adsorbate-free α-Al2O3(0001), ordered monolayer of the amine C18H39N (R-NH2 → RNH2*, R = octadecyl), 3.41 molecules per nm², 2 per cell / BEEF-vdW on rev-vdW-DF2 geometries (remark: not checked against measurements) / monolayer formation energy per molecule from the uncoated substrate and the vapor (negative values favorable): -2.67 eV
bare monoclinic ZrO2(-111), ordered monolayer of the carboxylic acid C9H18O2 (R-COOH → RCOO* + H*, R = octyl, H* on a surface anion), 2.25 molecules per nm², 1 per cell / rev-vdW-DF2 (remark: not checked against measurements) / monolayer formation energy per molecule from the uncoated substrate and the vapor (negative values favorable): -2.96 eV / areal reaction energy ΔE/A (uncoated surface and gas as reference, ΔE < 0 favorable): -6.7 eV/nm²
pristine (001) facet of monoclinic-phase HfO2, ordered monolayer of the carboxylic acid C7H6O2 (R-COOH → RCOO* + H*, R = phenyl, H* on a surface anion), 2.53 molecules per nm², 2 per cell / r2SCAN+rVV10 on rev-vdW-DF2 geometries (remark: not checked against measurements; includes a rearrangement of the surface) / monolayer formation energy per molecule from the uncoated substrate and the vapor (negative values favorable): -3.28 eV
pristine Cu(100), ordered monolayer of the thiol C6H6S (R-SH → RS* + ½ H2, R = phenyl), 3.94 molecules per nm², 2 per cell / optB88-vdW on rev-vdW-DF2 geometries (remark: not checked against measurements; without the metal adatoms that real thiolates bind) / monolayer formation energy per molecule from the uncoated substrate and the vapor (negative values favorable): -1.85 eV